First-principles data

formula; symmetry; system; theory; energy relative to the unstrained cell [meV/atom]; uniaxial stress, positive in tension [GPa]
HfZrNb2O8; P2/m; +1.6% uniaxial strain along [001]; GGA-PBE; 1.073; 2.558